Simulation summary

tetragonal RhAl2Cu2 in P4/m, #83, ε_biax = -1% in the (001) plane by LDA+SOC -> density of states within about 0.2 eV of the Fermi energy 0.415 states/eV per atom
tetragonal FePtCu2 in I-4m2, #119 by EAM (force field) (remark: without LO-TO splitting) -> highest optical phonon frequency at Γ 271 1/cm